Simulation summary

* Li2TeI6 (space group R-3): HSE06+D3 calculated electronic band gap 2.71 eV
* Ti5TaN6 (space group P-3m1): vdW-DF3-opt1 mean atomic volume 9.6 Å^3/atom
* NaTaSe2 (space group #187): PET-OMat-S+D3(BJ) (machine-learned potential) formation energy -0.95 eV atom⁻¹
* YZr2N3 (space group I4/mmm), -0.5% biaxial strain in the (001) plane: MS-B86bl mean atomic volume 12.8 Å^3/atom
* ordered Sn0.4Si0.1Ge0.5 (space group #160): GFN1-xTB (tight binding) (remark: without LO-TO splitting) top zone-centre optical mode 331 1/cm
* ordered In0.75Al0.25Sb0.25As0.75 (space group #25): DFT-LDA mean atomic volume 27.7 Å^3/atom
* cadmium oxide (space group #87), under uniaxial strain of +3.6% in the [100] direction, other dimensions fixed: r2SCAN meta-GGA frequency of the lowest Γ-point optical mode (negative values denote imaginary frequencies) 45.52 1/cm
* ordered PbSnS1.5Se0.5 (space group #8): GGA-PBEsol frequency of the lowest Γ-point optical mode (negative values denote imaginary frequencies) 38.21 1/cm